Computed values

At the PBEsol level, Hf0.5Zr0.5O2:In (Pca2₁, 18.8% cation-site substitution, 4.69% of O sites vacant for charge balance) (σ = 0, Hf13Zr13In6O61 SQS (one configuration), monodomain, direction 1 = longest axis, direction 3 = +P defined from the fluorite structure) (remark: not checked against measurements; the polar phase is strongly distorted; a more distorted form of the stress-free polar phase is lower) shows a second-order elastic constant C44 of 61 GPa, a second-order elastic constant C55 of 56 GPa and a second-order elastic constant C66 of 77 GPa.
According to DD-RSH-CAM, W on La's site in hexagonal La2O3 in P-3m1 has a nearest-neighbour W–O distance, charge state -1 of 1.98 Å, a Δr(W) from the lattice site, q = -1 of 1.05 Å, a nearest-neighbour W–O distance, charge state -2 of 2.07 Å, a Δr(W) from the lattice site, q = -2 of 1.12 Å, a nearest-neighbour W–O distance, charge state -3 of 1.94 Å and a Δr(W) from the lattice site, q = -3 of 0.61 Å.
According to RPBE//r2SCAN+rVV10, the reaction SiH2Cl* → SiHCl* + H* (decomposition of an adsorbed fragment; the group's H moves to a surface Si atom that is three or more bonds from its site, and its Si atom bonds to a surface Ge atom that is two bonds from its site) at the two atoms of one dimer (Si-SiH2Cl and Si-Cl) on otherwise clean Si(001)-2×1 in which one Ge atom sits in the nearest like top site that has no bond to the site (2.36 nm² simulation cell) (remark: r2SCAN+rVV10 missed its lab check on barriers; a bare dimer is flat rather than buckled in some state; a spin crossing wasn't calculated; a structure isn't fully relaxed) has a forward reaction barrier, Ea,fwd of 1.06 eV and a reverse activation energy of 1.03 eV.
According to r2SCAN, an In atom (bonded to 5 O; 3.11 Å from the defect) at an O vacancy holding two H (charge 0; as two H on metals; the missing O was bonded to 2 In, 1 Ga and 1 Zn; nearest metals Ga at 2.2 Å, Zn at 2.2 Å, In at 2.2 Å, In at 2.3 Å and In at 3.6 Å) in amorphous In-Ga-Zn oxide (In:Ga:Zn = 10:1:1) (remark: such values missed their lab check, which had only other elements; a learned potential made the glass; the sign means little, as η is near 1) has a ¹¹⁵In NQCC (C_Q) of -170 MHz and an electric field gradient asymmetry parameter of 0.93.
At the r2SCAN+rVV10 level, the etch step CF4(g) → CF3 (on 3 Ti) + F (on 3 Ti) (CF4 breaking its C-F bond) on bare Ti(0001) (1.19 nm² cell) (remark: not checked against measurements; r2SCAN+rVV10's magnetism here may be an artefact) shows a pre-reaction adsorption energy, negative for a bound state of -0.16 eV and a reaction energy ΔEr from the isolated reactants to the product of -3.53 eV.
At the PBEsol level, polar orthorhombic (Pca21) Hf0.5Zr0.5O2 with La on 3.12% of the cation sites, Sc on 3.12% of the cation sites and compensating vacancies on 1.56% of the O sites (stress-free, one quasi-random Hf15Zr15LaScO63 cell, lowest unconstrained path found for polarization reversal in 32 formula units) (remark: not checked against measurements) shows a ΔEsw (switching barrier) of 35.2 meV per formula unit.
According to LAK on r2SCAN geometries, an In atom (bonded to 5 O; to 6 O without the defect; 2.26 Å from the defect) at an O vacancy (charge 0; the missing O was bonded to 2 In and 2 Ga; nearest metals Ga at 1.5 Å, Ga at 1.7 Å, In at 2.3 Å, In at 2.4 Å and Ga at 3.4 Å) in In-Ga-Zn oxide (amorphous, 4:1:1 metal atomic ratio) (remark: such values missed their lab check, which had only other elements; a learned potential made the glass; the structure isn't a minimum in HSE06) has a ¹¹⁵In NQCC (C_Q) of 119 MHz.
At the HSE06 on r2SCAN geometries level, Si3Ge (P-4m2) with 12.5% P occupancy of the Ge sites (dopant density 1.5×10²¹ cm⁻³) (long-range-ordered alloy, regularly spaced neutral dopants, constrained to the pristine r2SCAN cell, no SO coupling) (remark: this method missed its lab check) shows a free-carrier optical mass for light polarised along c (rigid-band host, equal electron concentration) of 0.470 m0 and a free-carrier optical mass for light polarized perpendicular to c (rigid-band host, equal electron concentration) of 0.435 m0.